Computed values

When the Ti₃Cu₂(110) surface [I4/mmm] (t_film = 6.5 Å) is calculated with DFT-HSE06, the N(E) within ~0.2 eV of E_F is 0.709 states/eV per atom.
When the Sc₃Se₂S₂(110) surface [C2/m] (t_film = 7.0 Å) is calculated with rev-vdW-DF2, the N(E) within ~0.2 eV of E_F is 0.374 states/eV per atom.
When a (110) slab of SrSc₄Zn₅ (approximately 7 Å thick, indexed in the ordered unit cell, with Ba on the outermost Sr sites) is calculated with DFT (LDA), the N(E) within ~0.2 eV of E_F is 0.946 states/eV per atom.
When the Ca₃YZr₂N₆(010) surface [C2/m] (t_film = 5.0 Å) is calculated with DFT-r2SCAN, the N(E) within ~0.2 eV of E_F is 0.590 states/eV per atom.
We ran HISS on a (001) film of Ta4NbC5 (about 9 Å thick, with Ti for the outermost Ta) and found that its N(E) within ~0.2 eV of E_F is 0.173 states/eV per atom.
When MgZrPd₂ [P4/mmm] is calculated with DFT-PBEsol, the N(E) within ~0.2 eV of E_F is 0.774 states/eV per atom, the mean Fermi velocity ⟨v_F⟩ is 4.382 10⁵ m/s, the second-order elastic constant C11 is 82.73 GPa, the second-order elastic constant C12 is 94.66 GPa, the second-order elastic constant C13 is 107.0 GPa and the second-order elastic constant C33 is 145.2 GPa.
When the Sc₅PtNi₄(101) surface [P4/mmm] (t_film = 9.3 Å) is calculated with DFT-HSE06, the N(E) within ~0.2 eV of E_F is 0.527 states/eV per atom.
We ran vdW-DF-cx on a sheet of 1T-TaS2 [P-3m1] (2 layers) and found that its N(E) within ~0.2 eV of E_F is 0.547 states/eV per atom.
When a (100) slab of BaCaZn (approximately 14 Å thick, indexed in the ordered unit cell, with Mg on the outermost Ca sites) is calculated with vdW-DF3-opt2, the N(E) within ~0.2 eV of E_F is 1.003 states/eV per atom.
When ZrAu [P4/mmm] is calculated with DFT-PBEsol, the N(E) within ~0.2 eV of E_F is 1.057 states/eV per atom and the mean Fermi velocity ⟨v_F⟩ is 5.352 10⁵ m/s.
We ran DFT-PBEsol on a (0001) slab of Ir₄Co (t_film ≈ 11 Å, surface ∥ parent {111}_cubic, outermost Ir → Ru) and found that its N(E) within ~0.2 eV of E_F is 1.343 states/eV per atom, its spin polarization around the Fermi energy is -6.25 % and its maximum spin magnetic moment on a single atom is 1.494 μB.
When the (100) surface of EuPdGe3 [I4mm] (6.6 Å film) is calculated with DFT-r2SCAN, the N(E) within ~0.2 eV of E_F is 0.720 states/eV per atom, the spin polarization around the Fermi energy is 42.75 % and the maximum spin magnetic moment on a single atom is 6.889 μB.
When the V₄Al₃(100) surface [I4/mmm] (t_film = 6.2 Å) is calculated with DFT-HSE06, the N(E) within ~0.2 eV of E_F is 0.463 states/eV per atom.
We ran DFT-r2SCAN on a (110) film of Mg4AgIn5 (about 9 Å thick, with Cd for the outermost In) (remark: doubtful) and found that its N(E) within ~0.2 eV of E_F is 0.400 states/eV per atom.
When the YCu₂Zn(100) surface [Pnma] (t_film = 3.4 Å) is calculated with DFT-PBEsol (remark: doubtful), the N(E) within ~0.2 eV of E_F is 0.629 states/eV per atom.
We ran optB88-vdW on Ti₂MoNi [P4/mmm] and found that its N(E) within ~0.2 eV of E_F is 0.930 states/eV per atom.